At the DFT (LDA) level, a 180°-rotated stack of CdI$_2$-type monolayer ZnCl$_2$ on monolayer PtS$_2$ with AbC BaC registry (sites labeled bottom to top, uppercase for anions and lowercase for cations, strained to the same lattice parameter) (remark: not checked against measurements) shows a total energy minus that of the AbC AcB-stacked structure of -0.32 meV per unit cell, a van der Waals gap (distance between facing atomic planes) of 2.959 Å, a change in electrostatic potential from the bottom vacuum to the top vacuum of 150.9 mV, an interlayer shear mode of rigid layers of 17.0 cm-1 and an interlayer breathing frequency ω$_{LB}$ in the rigid-layer model of 32.7 cm-1.
At the DFT-r2SCAN level, interstitial N (N$_\text{i}$) in gallium arsenide (GaAs) (charge +1, Cs symmetry, atom: the defect's N, with 1 Ga and 2 As as neighbours) (remark: the structure may be metastable in r2SCAN) shows a highest single-atom vibrational wavenumber with all other atoms frozen of 656 cm-1, an Einstein-oscillator wavenumber ν̃_E for one atom vibrating along its second-stiffest axis in an otherwise rigid lattice of 607 cm-1 and an Einstein wavenumber along the softest principal axis (all other atoms fixed) of 213 cm-1.
At the r2SCAN+rVV10 level, 4H-SiC(000$\bar{1}$)–H (one H per topmost C) after F substitution at 12.2 sites per nm² (surface area of 0.98 nm² per cell) (remark: a rebuilt layer, which a real surface needn't reach; on the hexagonally stacked one of this polytype's two terraces; this method missed its lab check on level shifts) shows a shift of the vacuum level from the unmodified surface, relative to the potential deep in the slab of 4.35 eV.
According to DD-r2SCAN, Sc on Hf's site next to Ta on Hf's site in HfO2 (Pca21) (in its lowest form at each charge) (remark: the supercell may bias an open shell's anisotropy; not checked against measurements) has a ∂E^f/∂ε$_{biax}$, (001) plane, tensile ε > 0, q = -1, E$_F$ = VBM of 24 meV/% and a linear coefficient of E$_f$(ε) for uniaxial stress in the [100] direction, ε > 0 in tension, charge state -1, ε$_F$ at the VBM of 40 meV/%.